Calculated properties

Formula	System	Functional	Remark	¹⁷O quadrupole coupling constant (C_Q) [MHz]	η_Q
amorphous In-Ga oxide (In:Ga = 1:2)	O atom (neighbours Ga at 1.81 Å (which has 4 O), Ga at 1.85 Å (4 O), In at 2.15 Å (6 O); 3.62 Å from the defect) at an O vacancy with one H 2.7 Å away (charge -1; as H on metal; the missing O was bonded to 1 In and 2 Ga; the metals nearest to the vacant site are Ga at 0.8 Å, In at 2.3 Å, Ga at 2.8 Å, Ga at 3.2 Å and Ga at 3.5 Å)	HSE06 on r2SCAN geometries	such values missed their lab check; a learned potential made the glass; metals trap two of the electrons, and in HSE06 such forms are almost never as stable as charge +1	5.41	0.12